With DFT (r2SCAN), we obtain for SrAlSiN$_{3}$ (P2$_{1}$) (evaluated at temperature T = 300 K) a κ$_{L}$ ∥ a (within one 100 nm grain) of 7.6 W/(m·K), a b-axis lattice thermal conductivity of a single 100 nm grain of 7.8 W/(m·K) and a grain-interior phonon thermal conductivity parallel to c at 100 nm grain size of 7.2 W/(m·K).
With DFT (r2SCAN), we obtain for cadmium metagermanate perovskite (Pnma) (evaluated at temperature T = 300 K) a κ$_{L}$ ∥ a (within one 100 nm grain) of 4.5 W/(m·K), a b-axis lattice thermal conductivity of a single 100 nm grain of 4.7 W/(m·K) and a grain-interior phonon thermal conductivity parallel to c at 100 nm grain size of 4.5 W/(m·K).
With DFT (r2SCAN), we obtain for LiBeN (P2$_{1}$/c) (evaluated at temperature T = 300 K) a κ$_{L}$ ∥ a (within one 100 nm grain) of 11 W/(m·K), a b-axis lattice thermal conductivity of a single 100 nm grain of 11 W/(m·K) and a grain-interior phonon thermal conductivity parallel to c at 100 nm grain size of 19 W/(m·K).
Calculations on AgMg2WO6 (P1) (at 300 K) with DFT (r2SCAN) yield a κ$_{L}$ ∥ a (within one 100 nm grain) of 3.0 W/(m·K), a b-axis lattice thermal conductivity of a single 100 nm grain of 2.5 W/(m·K) and a grain-interior phonon thermal conductivity parallel to c at 100 nm grain size of 3.0 W/(m·K).